Si [Fd-3m], interstitial Pd at the 90° Shockley partial, Burgers vector 1/6⟨112⟩, line along ⟨110⟩, glide plane (111), core structure: glide set, with the double-period reconstruction, one defect per 15.4 Å of line by dielectric-dependent r2SCAN hybrid on r2SCAN geometries (remark: the same calculation in r2SCAN missed its lab check) → segregation energy to the dislocation for charge state 0, sign chosen so that positive means attraction 0.83 eV
gallium arsenide (GaAs) [F-43m], Ga-site Ge in the core of the 30° Ga-core Shockley partial, Burgers vector 1/6⟨112⟩, line along ⟨110⟩, glide plane (111), core structure: glide set, with its core atoms paired along the line, one defect per 16.0 Å of line by HSE06 on r2SCAN geometries (remark: the same calculation in r2SCAN missed its lab check in Si; includes the potential of a charged line, which depends on the cell) → defect–dislocation interaction energy, attraction counted as positive, Fermi energy 0.42 eV above the valence band edge 0.78 eV, defect–dislocation interaction energy, attraction counted as positive, Fermi energy 1.27 eV above the valence band edge 0.78 eV
silicon carbide (SiC) [F-43m], interstitial Li at the core of the 90° Shockley partial dislocation with Si core atoms, Burgers vector 1/6⟨112⟩, line along ⟨110⟩, glide plane (111), core structure: glide set, with the double-period reconstruction, one defect per 12.3 Å of line by DFT-r2SCAN (remark: this method missed its lab check in Si) → segregation energy to the dislocation for charge state +1, sign chosen so that positive means attraction 0.51 eV
carbon (C) [Fd-3m], nitrogen replacing carbon at the Shockley partial of 90° character, Burgers vector 1/6⟨112⟩, line along ⟨110⟩, glide plane (111), core structure: glide set, with the double-period reconstruction, one defect per 10.1 Å of line by DFT-r2SCAN (remark: this method missed its lab check in Si) → defect–dislocation interaction energy, attraction counted as positive, Fermi energy 0.01 eV above the valence band edge 0.41 eV, defect–dislocation interaction energy, attraction counted as positive, Fermi energy 3.88 eV above the valence band edge 3.03 eV
indium phosphide (InP) [F-43m], substitutional Fe on the In site at the P-core 30° Shockley partial, Burgers vector 1/6⟨112⟩, line along ⟨110⟩, glide plane (111), core structure: glide set, with its core atoms paired along the line, one defect per 16.7 Å of line by DFT-r2SCAN (remark: this method missed its lab check in Si) → segregation energy to the dislocation for charge state 0, sign chosen so that positive means attraction 0.17 eV
gallium nitride (GaN) [P6₃mc], hydrogen on the nitrogen sublattice at a threading edge dislocation with b = 1/3⟨11-20⟩, Burgers vector 1/3⟨11-20⟩, line along [0001], glide plane (1-100), core structure: 8 ring, one defect per 10.4 Å of line by DFT-r2SCAN (remark: this method missed its lab check in Si; the clean core has a lower form, which was corrected for; the core shifts or is rebuilt, so it depends on the defects' spacing) → segregation energy from the bulk (charge state +2) to the dislocation core (charge state 0), Fermi level at mid-gap, sign chosen so that positive means attraction 3.47 eV, segregation energy to the dislocation for charge state +2, sign chosen so that positive means attraction 2.78 eV, segregation energy to the dislocation for charge state +1, sign chosen so that positive means attraction 3.89 eV, segregation energy to the dislocation for charge state 0, sign chosen so that positive means attraction 4.46 eV
aluminum arsenide (AlAs) [F-43m], substitutional S on the As site at the Al-core 90° Shockley partial, Burgers vector 1/6⟨112⟩, line along ⟨110⟩, glide plane (111), core structure: glide set, with the double-period reconstruction, one defect per 16.1 Å of line by HSE06 on r2SCAN geometries (remark: the same calculation in r2SCAN missed its lab check in Si; includes the potential of a charged line, which depends on the cell) → defect–dislocation interaction energy, attraction counted as positive, Fermi energy 0.94 eV above the valence band edge 0.69 eV, defect–dislocation interaction energy, attraction counted as positive, Fermi energy 1.68 eV above the valence band edge 0.69 eV
gallium antimonide (GaSb) [F-43m], interstitial F at the core of the 90° Shockley partial dislocation with Ga core atoms, Burgers vector 1/6⟨112⟩, line along ⟨110⟩, glide plane (111), core structure: glide set, with the double-period reconstruction, one defect per 17.3 Å of line by HSE06 on r2SCAN geometries (remark: the same calculation in r2SCAN missed its lab check in Si; depends on the cell, as carriers may sit on the other dislocation; an electronic state is unsure) → segregation energy from the bulk (charge state -1) to the dislocation core (charge state 0), Fermi level at mid-gap, sign chosen so that positive means attraction 1.10 eV, segregation energy to the dislocation for charge state -1, sign chosen so that positive means attraction 0.13 eV